Computed values

compound; symmetry; theory; volume [A^3/atom]
BaAg2Cl6; Immm, orthorhombic; r2SCAN+rVV10; 26